Calculated properties

[PBE+D3(BJ)] WReSe3Te [Imm2, orthorhombic] (remark: doubtful): D(E) averaged from about 0.4 eV below to about 0.4 eV above E_F = 0.444 states/eV per atom, spin polarization P close to the Fermi level = 20.47 %